Formula & Space group & Method & Remark & Total magnetic moment per atom [μ_B/atom] \\
\hline
RaAu2S2 & I41/amd & r2SCAN meta-GGA & - & 0.00 \\
KCN & #12 & r2SCAN meta-GGA & - & 0.00 \\
KTcAs & P4/nmm & r2SCAN meta-GGA & - & 0.28 \\
TaGaC & #64 & r2SCAN meta-GGA & - & 0.00 \\
Mn$_{2}$Ga$_{3}$ & #83 & r2SCAN meta-GGA & - & 0.00 \\
CaLaNi$_{10}$ & #191 & r2SCAN meta-GGA & - & 0.37 \\
Ba2FeCo3As4 & Cm & r2SCAN meta-GGA & - & 0.00 \\
NbCo$_{2}$As$_{3}$ & #31 & r²SCAN+rVV10 & the magnetic order is undecided & 0.07 \\
Pd$_{2}$O(SO$_{4}$) & #88 & r²SCAN+rVV10 & - & 0.00 \\
TbCoIn$_{2}$ & #51 & r2SCAN meta-GGA & 4f moments left out; the magnetic order is undecided & 0.00 \\
Sr$_{3}$La$_{2}$Sb$_{4}$ & #194 & r2SCAN meta-GGA & - & 0.00 \\
MgAl$_{3}$O & #164 & r2SCAN meta-GGA & - & 0.00 \\
TaMnFe$_{3}$Ge & #186 & r²SCAN+rVV10 & - & 1.46 \\
Y$_{2}$PtP$_{2}$S & #11 & r²SCAN+rVV10 & - & 0.00 \\
HfFeZn$_{2}$ & #160 & r2SCAN meta-GGA & the magnetic order is undecided & 0.36 \\
zinc-blende AlAs & #216 & r2SCAN meta-GGA & - & 0.00 \\
HgGeSb$_{2}$ & #122 & r2SCAN meta-GGA & - & 0.00 \\
ErYO$_{2}$(SeO$_{4}$) & #14 & r²SCAN+rVV10 & 4f moments left out & 0.00 \\
TiNiP & Pnma & r2SCAN meta-GGA & - & 0.00 \\
CaHf5Pd & C2/m & r2SCAN meta-GGA & - & 0.00 \\
La2MgSnTe6 & P21/c & r²SCAN+rVV10 & - & 0.00 \\
ZnNi$_{2}$GeO$_{5}$ & #166 & r²SCAN+U & - & 0.11 \\
CuCoO$_{2}$ & #131 & r²SCAN+U & - & 0.00 \\
Cu$_{2}$MoO$_{4}$ & #148 & r²SCAN+U+rVV10 & - & 0.00 \\
LaGeO₂(PO₄) & P2₁/c, no. 14 & r2SCAN meta-GGA & - & 0.00 \\
Mg$_{3}$B$_{2}$N$_{4}$ & #52 & r2SCAN meta-GGA & - & 0.00 \\
MnAlBO$_{5}$ & #129 & r²SCAN+U & - & 0.00 \\
CuGa$_{2}$O$_{4}$ & #51 & r²SCAN+U & the magnetic order is undecided & 0.14 \\
AgZnBSe$_{3}$ & #122 & r²SCAN+rVV10 & - & 0.00 \\
AlGeBi & R-3m & r²SCAN+rVV10 & - & 0.00 \\
Ba$_{2}$O(O$_{2}$) & #129 & r2SCAN meta-GGA & - & 0.00 \\
Rb2Au2Sn & Fdd2 & r2SCAN meta-GGA & - & 0.00 \\